First-principles data

[r2SCAN+D3(BJ)] tetragonal CdIn2O4 (I41/amd, tetragonal), Ag atom occupying a Cd lattice site (AgCd), sublattice concentration 1/4: substitution energy = 3.46 eV
[hybrid DFT (HSE06)] MoNi2Si3 (R3m), Re substituting for Mo, 1 in 4 (remark: doubtful: it includes the strain energy of another functional's geometry): substitution energy = 0.58 eV
[hybrid DFT (HSE06)] orthorhombic La4Pt3Ag (Pmm2, orthorhombic), Pb atom occupying an Ag lattice site (PbAg), sublattice concentration 1/4: substitution energy = -0.62 eV
[r2SCAN+D3(BJ)] monoclinic Cd4Hg3S5Se2 (Cm, monoclinic), As atom occupying a S lattice site (AsS) (site 4 of 5), sublattice concentration 1/15 (remark: doubtful: it includes the strain energy of another functional's geometry): substitution energy = 1.72 eV
[optPBE-vdW] triclinic Ca3Mg7In4 (P-1, triclinic), Y atom occupying a Ca lattice site (YCa) (18-fold site), sublattice concentration 1/6 (remark: doubtful: it includes the strain energy of another functional's geometry): substitution energy = 0.02 eV
[optB88-vdW] scheelite-type LaAsO4, Sn atom occupying an As lattice site (SnAs), sublattice concentration 1/4 (remark: doubtful: it includes the strain energy of another functional's geometry): substitution energy = 1.65 eV
[hybrid DFT (HSE06)] YSc4CuS8 (R3m), As substituting for S (next to 1 Cu and 3 Sc), 1 in 16 (remark: doubtful: it includes the strain energy of another functional's geometry): substitution energy = 3.04 eV
[r2SCAN+rVV10+SOC] GaAl3Sb4 (Pm), In substituting for Ga, 1 in 4 (remark: doubtful: it includes the strain energy of another functional's geometry): substitution energy = 0.01 eV
[PET-OMat-S (machine-learned potential)] In3Al3P5As (P1), Si substituting for In (site 2 of 3), 1 in 6: substitution energy = 0.65 eV
[PET-MAD-S 1.6+D3(BJ) (machine-learned potential)] triclinic Bi5SbSe2Te7 (P1, triclinic), I atom occupying a Se lattice site (ISe) (next to 6 Bi), sublattice concentration 1/4: substitution energy = 0.11 eV
[DFT-PBEsol] monoclinic Mg3Zn4O7 (C2, monoclinic), N atom occupying an O lattice site (NO) (site 3 of 4), sublattice concentration 1/14: substitution energy = 5.23 eV
[hybrid DFT (HSE06)] AlB2-type TaB2 (P6/mmm, hexagonal), Au atom occupying a Ta lattice site (AuTa), sublattice concentration 1/24: substitution energy = 5.44 eV
[DFT-PBEsol] orthorhombic Rb2H2SeO2Cl4 (Cmc21, orthorhombic), N atom occupying an O lattice site (NO) (3-fold site), sublattice concentration 1/8 (remark: doubtful: the cell's symmetry or starting geometry may have kept it from a lower structure): substitution energy = 4.75 eV
[BEEF-vdW] Bi2Te3-type In2Te3, Se atom occupying an In lattice site (SeIn), sublattice concentration 1/14 (remark: doubtful: it includes the strain energy of another functional's geometry): substitution energy = 1.01 eV
[MS2] orthorhombic Ca2SnO4 (Pbam, orthorhombic), C atom occupying an O lattice site (CO) (5-fold site), sublattice concentration 1/32 (remark: doubtful: it includes the strain energy of another functional's geometry): substitution energy = 8.83 eV
[TM] CdCN2 (R-3m), Sn substituting for Cd, 1 in 8 (remark: doubtful: it includes the strain energy of another functional's geometry): substitution energy = 0.67 eV
[r2SCAN+rVV10] triclinic RhSnS (P-1, triclinic), Se atom occupying a S lattice site (SeS), sublattice concentration 1/12: substitution energy = 0.33 eV
[DFT-PBEsol] Hf2TiPt2Ni2As4 (Pm), Co substituting for Ni (9-fold site), 1 in 6: substitution energy = 0.05 eV
[DFT (LDA)] tetragonal YRuIrB2 (I-4m2, tetragonal), Pt atom occupying a Ru lattice site (PtRu), sublattice concentration 1/5 (remark: doubtful: it includes the strain energy of another functional's geometry): substitution energy = -0.45 eV
[DFT (r2SCAN)] tetragonal CoAgAl2 (I-4m2, tetragonal), Ni atom occupying a Co lattice site (NiCo), sublattice concentration 1/9 (remark: doubtful: it includes the strain energy of another functional's geometry): substitution energy = -0.66 eV
[hybrid DFT (HSE06)] tetragonal La2CoPd3Ge4 (P4mm, tetragonal), Ca atom occupying a La lattice site (CaLa) (18-fold site), sublattice concentration 1/8: substitution energy = 1.18 eV
[DFT (r2SCAN)] CoSb2-type IrN2, Hf atom occupying an Ir lattice site (HfIr), sublattice concentration 1/16 (remark: doubtful): substitution energy = -2.67 eV
[DFT-PBEsol] triclinic CaGe2O5, Br atom occupying an O lattice site (BrO) (site 1 of 5), sublattice concentration 1/20: substitution energy = 5.00 eV
[r2SCAN+SOC] Cu3AsSSe3 (Cm), Bi substituting for As, 1 in 4 (remark: doubtful: it includes the strain energy of another functional's geometry): substitution energy = 0.13 eV
[hybrid DFT (HSE06)] 2H-ScCuO2 (P63/mmc, hexagonal), La atom occupying a Sc lattice site (LaSc), sublattice concentration 1/8 (remark: doubtful: two programs disagree under PBEsol): substitution energy = 1.66 eV
[DFT (LDA)] tetragonal Sc4Ge2O (I4/mmm, tetragonal), Sn atom occupying a Ge lattice site (SnGe), sublattice concentration 1/10 (remark: doubtful: it includes the strain energy of another functional's geometry): substitution energy = 0.35 eV
[DFT-PBEsol] trigonal Cu2Al3 (P-3m1, trigonal), Rh atom occupying a Cu lattice site (RhCu), sublattice concentration 1/18: substitution energy = -2.55 eV
[TPSS] Al3B3As4Sb2 (P3m1), P substituting for As (site 2 of 4), 1 in 12 (remark: doubtful: it includes the strain energy of another functional's geometry): substitution energy = 0.01 eV
[MACE-MPA-0 (machine-learned potential)] tetragonal KNa4CuO2Se (P4/mmm, tetragonal), Sb atom occupying a Se lattice site (SbSe), sublattice concentration 1/4: substitution energy = 2.29 eV
[SevenNet-l3i5 (machine-learned potential)] hexagonal Ag2Sn (P-62m, hexagonal), Zn atom occupying an Ag lattice site (ZnAg) (13-fold site), sublattice concentration 1/18: substitution energy = 0.25 eV
[DFT (r2SCAN)] trigonal W2TiSiC4 (P3m1, trigonal), B atom occupying a C lattice site (BC) (next to 4 W), sublattice concentration 1/16: substitution energy = 0.49 eV
[DFT (LDA)] cubic TiMoMn4 (F-43m, cubic), Nb atom occupying a Ti lattice site (NbTi), sublattice concentration 1/4 (remark: doubtful: it includes the strain energy of another functional's geometry): substitution energy = 0.39 eV